At the PBEsol (partly with r2SCAN force constants) + T-matrix and Boltzmann transport level, Sc_Zn in GaInZnO4 [R3m, no. 160] (ordered cell, q = +1, no phonon-electron scattering, isotropic average) (remark: the same calculation in r2SCAN missed its lab check on dopants that give free carriers; the defect's scattering is probably a little low; the real, disordered material conducts heat much less well) shows a critical defect concentration for a 10% drop in κL at 300 K of 2.7e+20 per cm³. At the r2SCAN + T-matrix and Boltzmann transport level, Gd_Ga in wurtzite GaN [P63mc, no. 186] (direction-averaged value for charge-neutral defects) (remark: this method missed its lab check) shows a critical defect concentration for a 10% drop in κL at 300 K of 2.8e+18 per cm³ and a critical defect concentration for a 50% drop in κL at 300 K of 5.7e+19 per cm³. According to PBEsol (partly with r2SCAN force constants) + T-matrix and Boltzmann transport, F_As in cubic BAs (uncharged defect, fluorine relaxed away from the ideal site) (remark: the same calculation in r2SCAN missed its lab check; from a small supercell, whose images affect the defect strongly) has a critical defect concentration for a 10% drop in κL at 300 K of 3.4e+17 per cm³ and a critical defect concentration for a 50% drop in κL at 300 K of 3.4e+18 per cm³. At the HSE06 (partly with r2SCAN force constants) + T-matrix and Boltzmann transport level, Ti_C in C [Fd-3m, no. 227] (neutral charge state) (remark: the same calculation in r2SCAN missed its lab check; from a small supercell, whose images affect the defect strongly) shows a critical defect concentration for a 10% drop in κL at 300 K of 1.2e+18 per cm³ and a critical defect concentration for a 50% drop in κL at 300 K of 1.7e+19 per cm³. According to r2SCAN + T-matrix and Boltzmann transport, Ag_Si in 4H-SiC [P63mc, no. 186] (4H, Si(h) site, neutral charge state, 3 unpaired electrons, directionally averaged) (remark: this method missed its lab check; leaves out scattering by the defect's spin or reorientation) has a critical defect concentration for a 10% drop in κL at 300 K of 1.5e+18 per cm³ and a critical defect concentration for a 50% drop in κL at 300 K of 4.6e+19 per cm³. At the HSE06 (partly with r2SCAN force constants) + T-matrix and Boltzmann transport level, Ge on Ga's site in alpha-Ga2O3 [R-3c] (charge +1, no free-carrier scattering, averaged over directions) (remark: the same calculation in r2SCAN missed its lab check on dopants that give free carriers; the defect's scattering is probably a little low) shows a critical defect concentration for a 10% drop in κL at 300 K of 7e+20 per cm³. At the r2SCAN + T-matrix and Boltzmann transport level, oxygen vacancies in rutile SnO2 (direction-averaged value for charge-neutral defects) (remark: this method missed its lab check; a lower structure may have been missed; this charge state may not be the stable one) shows a critical defect concentration for a 10% drop in κL at 300 K of 1.1e+19 per cm³ and a critical defect concentration for a 50% drop in κL at 300 K of 1.8e+20 per cm³. According to PBEsol (partly with r2SCAN force constants) + T-matrix and Boltzmann transport, Mg_i in zinc-blende GeSi (ordered cell, defect charge +2, scattering by free carriers not included) (remark: the same calculation in r2SCAN missed its lab check on dopants that give free carriers; the real, disordered material conducts heat much less well) has a critical defect concentration for a 10% drop in κL at 300 K of 1.8e+19 per cm³ and a critical defect concentration for a 50% drop in κL at 300 K of 3e+20 per cm³. At the r2SCAN + T-matrix and Boltzmann transport level, P_Be in α-BeO (direction-averaged, defect charge +3, carrier-phonon scattering not included) (remark: this method missed its lab check on dopants that give free carriers; the defect's scattering is probably a little low) shows a critical defect concentration for a 10% drop in κL at 300 K of 5e+18 per cm³ and a critical defect concentration for a 50% drop in κL at 300 K of 5.9e+19 per cm³. At the r2SCAN + T-matrix and Boltzmann transport level, interstitial B in zinc-blende AlAs [F-43m] (charge +1, no free-carrier scattering) (remark: this method missed its lab check on dopants that give free carriers; the defect's scattering is probably a little low) shows a critical defect concentration for a 10% drop in κL at 300 K of 2e+18 per cm³ and a critical defect concentration for a 50% drop in κL at 300 K of 3.3e+19 per cm³. According to PBEsol (partly with r2SCAN force constants) + T-matrix and Boltzmann transport, Ti on B's site in zinc-blende BP [F-43m] (charge +1, Ti relaxed off the site, no free-carrier scattering) (remark: the same calculation in r2SCAN missed its lab check on dopants that give free carriers; from a small supercell, whose images affect the defect strongly) has a critical defect concentration for a 10% drop in κL at 300 K of 1.3e+18 per cm³ and a critical defect concentration for a 50% drop in κL at 300 K of 2.6e+19 per cm³. According to r2SCAN + T-matrix and Boltzmann transport, B_Ga in zinc-blende GaAs [F-43m, no. 216] (neutral charge state) (remark: this method missed its lab check) has a critical defect concentration for a 10% drop in κL at 300 K of 2.3e+19 per cm³ and a critical defect concentration for a 50% drop in κL at 300 K of 3.9e+20 per cm³. At the HSE06 (partly with r2SCAN force constants) + T-matrix and Boltzmann transport level, Co_Mg in rock-salt MgO (q = +1, no scattering by free electrons or holes) (remark: the same calculation in r2SCAN missed its lab check on dopants that give free carriers; the defect's scattering is probably a little low) shows a critical defect concentration for a 10% drop in κL at 300 K of 7.3e+19 per cm³. According to r2SCAN + T-matrix and Boltzmann transport, Sb_P in zinc-blende AlP (neutral charge state) (remark: this method missed its lab check) has a critical defect concentration for a 10% drop in κL at 300 K of 3.1e+18 per cm³ and a critical defect concentration for a 50% drop in κL at 300 K of 6.5e+19 per cm³. At the r2SCAN + T-matrix and Boltzmann transport level, In on Ga's site in zinc-blende GaSb [F-43m] (neutral) (remark: this method missed its lab check) shows a critical defect concentration for a 10% drop in κL at 300 K of 2.1e+19 per cm³ and a critical defect concentration for a 50% drop in κL at 300 K of 4.5e+20 per cm³. According to r2SCAN + T-matrix and Boltzmann transport, Sn_As in cubic InAs [F-43m, no. 216] (q = -1, no scattering by free electrons or holes) (remark: this method missed its lab check on dopants that give free carriers; the defect's scattering is probably a little low; the host's gap nearly or wholly closes in this functional) has a critical defect concentration for a 10% drop in κL at 300 K of 1.6e+19 per cm³ and a critical defect concentration for a 50% drop in κL at 300 K of 4.2e+20 per cm³.